LAK on r2SCAN geometries predicts that an In atom (bonded to 5 O; 2.79 Å from the defect) at interstitial H (charge -1; as H on metal; nearest metals In at 1.8 Å, In at 2.8 Å, Ga at 3.0 Å, Zn at 3.2 Å and In at 3.3 Å) in amorphous InGaZnO4 of low density (5.24 g/cm³) (remark: such values missed their lab check, which had only other elements; a learned potential made the glass; usually not the lowest form at this charge; includes a lasting rearrangement of the glass) has a ¹¹⁵In nuclear quadrupole coupling constant (C_Q) of 221 MHz.